First-principles data

At the DFT-PBE level, FeGaSn intermetallic (space group Cmce, no. 64) shows a formation energy of 0.12 eV/atom. At the MACE-MPA-0 (machine-learned potential) level, yttrium scandium gallium nitride (YSc2GaN4) (space group I4/mmm, no. 139) shows a formation energy of -1.31 eV/atom. According to DFT-PBEsol, manganese platinum tin antimonide (Mn2Pt2SnSb) (space group R3m, no. 160) has a formation energy of -0.30 eV/atom. According to DFT-PBE, sodium magnesium yttrium selenide (Na3MgYSe4) (space group P-43m, no. 215) has a formation energy of -1.13 eV/atom. According to DFT-PBE, La2RhCoZn2 (space group Pnma) has a formation energy of -0.42 eV/atom. According to rSCAN, moschelite (HgI) (space group I4/mmm, no. 139) (remark: doubtful: it includes the strain energy of another functional's geometry) has a formation energy of -0.42 eV/atom. As measured, it has a formation enthalpy of -60.3 kJ/mol (298 K). At the DFT-PBE level, ZrCrN2 (space group P-3m1) (remark: not the ground state) shows a formation energy of -0.84 eV/atom. According to SevenNet-l3i5 (machine-learned potential), zinc-blende Si0.5Sn0.5 has a formation energy of 0.16 eV/atom. According to MACE-MPA-0 (machine-learned potential), Sr2Sn2Se3Te3 (space group Cm) (remark: doubtful: it relaxed to a cell whose proportions differ from the given one's by over 8%) has a formation energy of -0.82 eV/atom. According to DFT-PBEsol, HfCrAs4 (space group Cm) has a formation energy of -0.41 eV/atom. According to DFT-PBEsol, potassium iron hafnium oxide (KFeHf2O6) (space group Amm2, no. 38) has a formation energy of -2.54 eV/atom. At the PBE+D3(BJ) level, niobium tungsten zirconium selenide (NbW2ZrSe8) (space group P3m1, no. 156) shows a formation energy of -0.74 eV/atom. At the PET-MAD-S 1.6 (machine-learned potential) level, alpha-Ge3N4 shows a formation energy of -0.19 eV/atom. As measured, Ge3N4 (phase not stated) has a formation enthalpy of -65.3 kJ/mol, or -0.0967 eV/atom (298 K). At the rev-vdW-DF2 level, titanium tin selenide (TiSnSe4) (space group P2/m, no. 10) shows a formation energy of -0.69 eV/atom. At the PET-OMat-S (machine-learned potential) level, ordered W0.5Mo0.5Co3 (space group P-6m2, no. 187) shows a formation energy of -0.08 eV/atom. At the DFT (LDA) level, LiW3S6 (space group P-3m1) (remark: doubtful: it includes the strain energy of another functional's geometry) shows a formation energy of -0.87 eV/atom.